Computed values

Calculations on a (11-20)-oriented SnSi5 surface (P3m1, #156) (6.0 Å film, hydrogen-capped) with r²SCAN yield a nucleus-to-nucleus film thickness excluding hydrogen atoms of 4.269 Å and a smallest separation between two non-hydrogen atoms of 2.343 Å.
With PBE, we obtain for a (110)-oriented alpha-tin surface (Fd-3m, #227) (14.1 Å film, hydrogen-capped) a nucleus-to-nucleus film thickness excluding hydrogen atoms of 11.63 Å and a smallest separation between two non-hydrogen atoms of 2.852 Å.
With r²SCAN, we obtain for a (11-20)-oriented SiGe surface (P-6m2, #187) (7.8 Å film, hydrogen-capped) a nucleus-to-nucleus film thickness excluding hydrogen atoms of 5.825 Å and a smallest separation between two non-hydrogen atoms of 2.354 Å.
Calculations on the (10-10) surface of SnGe (P-3m1) (11.1 Å film, hydrogen-capped) with PBEsol yield a nucleus-to-nucleus film thickness excluding hydrogen atoms of 9.046 Å and a smallest separation between two non-hydrogen atoms of 2.467 Å.
Calculations on a (100)-oriented Si5C surface (I-4m2, #119) (7.1 Å film, hydrogen-capped) with PBEsol yield a nucleus-to-nucleus film thickness excluding hydrogen atoms of 5.608 Å and a smallest separation between two non-hydrogen atoms of 1.900 Å.
Calculations on a (11-20)-oriented SnSi2Ge3 surface (P3m1, #156) (4.1 Å film, hydrogen-capped) with PBE yield a nucleus-to-nucleus film thickness excluding hydrogen atoms of 2.195 Å and a smallest separation between two non-hydrogen atoms of 2.361 Å.
Calculations on a (11-20)-oriented GeSi3 surface (P3m1, #156) (7.7 Å film, hydrogen-capped) with PBEsol yield a nucleus-to-nucleus film thickness excluding hydrogen atoms of 5.836 Å and a smallest separation between two non-hydrogen atoms of 2.346 Å.
With r²SCAN, we obtain for a (11-20)-oriented SiSn surface (P63mc, #186) (4.2 Å film, hydrogen-capped) a nucleus-to-nucleus film thickness excluding hydrogen atoms of 2.075 Å and a smallest separation between two non-hydrogen atoms of 2.578 Å.
Calculations on a (100)-oriented Si3GeSn2 surface (Imm2, #44) (4.2 Å film, hydrogen-capped) with PBE yield a nucleus-to-nucleus film thickness excluding hydrogen atoms of 2.252 Å and a smallest separation between two non-hydrogen atoms of 2.343 Å.
Calculations on the (111) surface of diamond-cubic Ge (Fd-3m) (16.3 Å film, hydrogen-capped) with LDA yield a nucleus-to-nucleus film thickness excluding hydrogen atoms of 13.71 Å and a smallest separation between two non-hydrogen atoms of 2.426 Å.
With PBE, we obtain for the (11-20) surface of SnGe3 (R3m) (10.6 Å film, hydrogen-capped) a nucleus-to-nucleus film thickness excluding hydrogen atoms of 8.641 Å and a smallest separation between two non-hydrogen atoms of 2.477 Å.
Calculations on the (0001) face of 4H diamond (carbon) (16.5 Å film, hydrogen-capped) with r²SCAN yield a nucleus-to-nucleus film thickness excluding hydrogen atoms of 14.96 Å and a smallest separation between two non-hydrogen atoms of 1.530 Å.
With PBE, we obtain for the (11-20) surface of SnSiGe2 (R3m) (4.2 Å film, hydrogen-capped) a nucleus-to-nucleus film thickness excluding hydrogen atoms of 2.172 Å and a smallest separation between two non-hydrogen atoms of 2.412 Å.
Calculations on the (110) surface of SnSi2 (Imma) (7.7 Å film, hydrogen-capped) with PBE yield a nucleus-to-nucleus film thickness excluding hydrogen atoms of 7.152 Å and a smallest separation between two non-hydrogen atoms of 2.356 Å.
With PBE, we obtain for a (11-20)-oriented GeSi2 surface (P3m1, #156) (3.9 Å film, hydrogen-capped) a nucleus-to-nucleus film thickness excluding hydrogen atoms of 1.957 Å and a smallest separation between two non-hydrogen atoms of 2.354 Å.
Calculations on a (001)-oriented silicon surface (12.3 Å film, hydrogen-capped) with PBE yield a nucleus-to-nucleus film thickness excluding hydrogen atoms of 10.89 Å and a smallest separation between two non-hydrogen atoms of 2.356 Å.
Calculations on a (010)-oriented Sn2SiGe3 surface (Cm, #8) (4.2 Å film, hydrogen-capped) with PBEsol yield a nucleus-to-nucleus film thickness excluding hydrogen atoms of 2.498 Å and a smallest separation between two non-hydrogen atoms of 2.391 Å.
With PBE, we obtain for a (110)-oriented 3C-silicon carbide surface (13.9 Å film, hydrogen-capped) a nucleus-to-nucleus film thickness excluding hydrogen atoms of 12.39 Å and a smallest separation between two non-hydrogen atoms of 1.879 Å.
With r²SCAN, we obtain for a (100)-oriented SiGe5 surface (I-4m2, #119) (6.0 Å film, hydrogen-capped) a nucleus-to-nucleus film thickness excluding hydrogen atoms of 3.938 Å and a smallest separation between two non-hydrogen atoms of 2.384 Å.
Calculations on a (010)-oriented SnGe5 surface (Imm2, #44) (6.2 Å film, hydrogen-capped) with PBEsol yield a nucleus-to-nucleus film thickness excluding hydrogen atoms of 4.196 Å and a smallest separation between two non-hydrogen atoms of 2.437 Å.
With PBEsol, we obtain for a (100)-oriented GeSi5 surface (Imm2, #44) (7.8 Å film, hydrogen-capped) a nucleus-to-nucleus film thickness excluding hydrogen atoms of 5.810 Å and a smallest separation between two non-hydrogen atoms of 2.343 Å.
With PBE, we obtain for the (010) surface of SnGe2 (Imm2) (12.8 Å film, hydrogen-capped) a nucleus-to-nucleus film thickness excluding hydrogen atoms of 10.59 Å and a smallest separation between two non-hydrogen atoms of 2.483 Å.
With PBEsol, we obtain for the (10-10) surface of wurtzite GeC (P63mc) (5.6 Å film, hydrogen-capped) a nucleus-to-nucleus film thickness excluding hydrogen atoms of 3.700 Å and a smallest separation between two non-hydrogen atoms of 1.968 Å.
With r²SCAN, we obtain for the (110) surface of SnSi3 (C2/m) (11.6 Å film, hydrogen-capped) a nucleus-to-nucleus film thickness excluding hydrogen atoms of 11.04 Å and a smallest separation between two non-hydrogen atoms of 2.347 Å.